First-principles data

Crystal	Symmetry	System	Method	Remark	Result
gas-phase abstraction reaction of AlH(CH3)2 with CH3 to give Al(CH3)2 and CH4	-	-	ωB97X-D3(BJ)	-	activation entropy ΔS‡ at 298 K and 1 bar for the doublet pathway from isolated reactants -140.8 J/(mol K); ZPE contribution to ΔH‡ relative to the separated reactants on the doublet surface 13.7 kJ mol⁻¹
amorphous hydrogenated silicon carbide (a-SiC:H) containing 42 at.% hydrogen (Si40C44H60 model)	-	reaction Si-Si + NH3 → Si-NH2 + H-Si of one molecule with one Si-Si bond, at one 2.31 Å bond picked as typical, with the attacked Si bonded to 1 H, 2 C and 1 Si, and the leaving Si to 2 C and 2 Si at angles of 103°, 113° and 114° to the bond, with the molecule beside it, before it reacts	r2SCAN+rVV10	the glass is a bond-switching model	attacked-Si Bader charge 1.93 e; QTAIM charge of the leaving Si atom 1.70 e; q_Bader(N of the molecule) -1.20 e; net Bader charge on the transferring H 0.39 e
La5Cu4P4O4Cl2	I4/mmm	r2SCAN-optimized geometry	r2SCAN with spin–orbit coupling	-	ρλ along the a axis at constant λ 35.6 ×10⁻¹⁶ Ω m²; (ρ₀λ)_c, constant mean free path 15400 ×10⁻¹⁶ Ω m²; ρ×λ figure of merit (constant mean free path, from the isotropic average of the conductivity tensor) 53.3 ×10⁻¹⁶ Ω m²
cubic indium sesquioxide	-	Be-on-In substitution, In site surrounded by 6 O atoms averaging 2.19 Å away, m_tot(q = +1) = 2 μB, m_tot(q = 0) = 1 μB	HSE06	the same atoms are lower as another defect; the carrier changes its orbital on the way; from an extrapolated curve; such barriers missed their lab check, and real ones can be far lower	classical barrier for electron capture at charge state +1 (configuration-coordinate diagram) 0.07 eV; Marcus barrier height for electron trapping at the defect with charge +1 0.12 eV